Calculated properties

crystal	symmetry	system	method	result	experimental value
CrLiF5	C2/c	-	r²SCAN+U	volume per atom 14 Å³ per atom	-
InLuTeO6	P321	-	r²SCANh	theoretical bandgap 4.3 eV	-
half-Heusler SnIrTi	-	-	DFT-PBE	net magnetic moment μ 0.1 μ_B/atom	-
Fe2Na7O2Cl9	C2/m	-	r²SCAN+U	net magnetic moment μ 0.0 μ_B/atom	-
GdSr2NaTe4	I4/mmm	-	DFT (r2SCAN)	volume per atom 35 Å³ per atom	-
NaSbSe2	P21/c	start: r²SCAN	G0W0 from r²SCAN	smallest direct energy gap from single-shot GW with r²SCAN orbitals and eigenvalues 1.50 eV; Eg,dir − Eg (G0W0 on r2SCAN) 0.21 eV	NaSbSe2 (Fm-3m): band gap 1.3 eV (298 K, approximate)
TiMoC2	R-3m	-	DFT-PBE	E_f -0.4 eV per atom	-
Rb4Sn9	I4mm	-	DFT (r2SCAN)	ΔE vs. competing phases -5 meV per atom	-